First-principles data

formula	system	method	nearest-neighbour B–P distance, charge state +3 [Å]	nearest-neighbour B–P distance, charge state +1 [Å]	nearest-neighbour B–P distance, charge state -1 [Å]
GaP	interstitial B	DD-RSH-CAM	1.93	1.86	1.90